Computed values

CaBaSiO<sub>4</sub> in No. 11 by r2SCAN → single-crystal elastic constant C46 -5.3 GPa
Ca5PdO6 in C2/m by r2SCAN → single-crystal elastic constant C46 11.2 GPa
Zn<sub>3</sub>Ti<sub>3</sub>Hf<sub>2</sub> in No. 47 by r2SCAN → single-crystal elastic constant C44 81.9 GPa, single-crystal elastic constant C55 92.0 GPa, single-crystal elastic constant C66 50.9 GPa
InCuF<sub>6</sub> in No. 148 by r2SCAN → single-crystal elastic constant C11 70.3 GPa, single-crystal elastic constant C12 -2.0 GPa, single-crystal elastic constant C13 35.8 GPa, single-crystal elastic constant C33 104 GPa, single-crystal elastic constant C44 55.5 GPa, single-crystal elastic constant C14 -24.6 GPa
Nd4V5Si4O22 in P-1 by r2SCAN+U → single-crystal elastic constant C24 7.1 GPa, single-crystal elastic constant C25 5.2 GPa, single-crystal elastic constant C26 0.2 GPa, single-crystal elastic constant C34 4.0 GPa, single-crystal elastic constant C35 0.3 GPa, single-crystal elastic constant C36 0.3 GPa
Sn<sub>2</sub>IrNiLa in No. 129 by r2SCAN → single-crystal elastic constant C11 193 GPa, single-crystal elastic constant C12 72.0 GPa, single-crystal elastic constant C13 89.2 GPa, single-crystal elastic constant C33 173 GPa, single-crystal elastic constant C44 55.3 GPa, single-crystal elastic constant C66 58.3 GPa
WP<sub>5</sub>O<sub>15</sub> in No. 11 by r2SCAN+U+rVV10 → single-crystal elastic constant C11 60.4 GPa, single-crystal elastic constant C12 31.2 GPa, single-crystal elastic constant C13 13.7 GPa, single-crystal elastic constant C22 106 GPa, single-crystal elastic constant C23 21.3 GPa, single-crystal elastic constant C33 54.7 GPa
C<sub>11</sub>H<sub>8</sub>IN<sub>3</sub>O in No. 2 by r2SCAN+rVV10 → single-crystal elastic constant C24 0.6 GPa, single-crystal elastic constant C25 1.1 GPa, single-crystal elastic constant C26 0.3 GPa, single-crystal elastic constant C34 -9.7 GPa, single-crystal elastic constant C35 4.6 GPa, single-crystal elastic constant C36 -0.3 GPa
VN<sub>3</sub>S<sub>2</sub>Cl<sub>2</sub> in No. 2 by r2SCAN+rVV10 → single-crystal elastic constant C45 0.1 GPa, single-crystal elastic constant C46 -1.8 GPa, single-crystal elastic constant C56 -0.1 GPa
MgCa<sub>2</sub>Sr<sub>8</sub> in No. 12 by r2SCAN → single-crystal elastic constant C46 -3.8 GPa
Al<sub>9</sub>Fe<sub>3</sub>La in No. 12 by r2SCAN → single-crystal elastic constant C11 234 GPa, single-crystal elastic constant C12 48.7 GPa, single-crystal elastic constant C13 43.8 GPa, single-crystal elastic constant C22 185 GPa, single-crystal elastic constant C23 63.7 GPa, single-crystal elastic constant C33 214 GPa
Sn<sub>2</sub>Zn<sub>4</sub>Ba<sub>3</sub> in No. 12 by r2SCAN → single-crystal elastic constant C44 25.4 GPa, single-crystal elastic constant C55 15.5 GPa, single-crystal elastic constant C66 23.7 GPa, single-crystal elastic constant C15 -9.0 GPa, single-crystal elastic constant C25 4.7 GPa, single-crystal elastic constant C35 -6.1 GPa
V2WPt8 in C2/m by r2SCAN → single-crystal elastic constant C44 137 GPa, single-crystal elastic constant C55 77.1 GPa, single-crystal elastic constant C66 142 GPa, single-crystal elastic constant C15 -12.5 GPa, single-crystal elastic constant C25 6.0 GPa, single-crystal elastic constant C35 19.7 GPa
HfZr2NiIr2Ga3 in Amm2 by r2SCAN → single-crystal elastic constant C44 86.4 GPa, single-crystal elastic constant C55 104 GPa, single-crystal elastic constant C66 108 GPa
Cu3ScS3 in R-3 by r2SCAN → single-crystal elastic constant C15 -7.5 GPa
Cu<sub>3</sub>Cr<sub>4</sub>P<sub>6</sub>O<sub>24</sub> in No. 2 by r2SCAN+U → single-crystal elastic constant C24 12.1 GPa, single-crystal elastic constant C25 -0.6 GPa, single-crystal elastic constant C26 -13.7 GPa, single-crystal elastic constant C34 -7.7 GPa, single-crystal elastic constant C35 -14.2 GPa, single-crystal elastic constant C36 9.8 GPa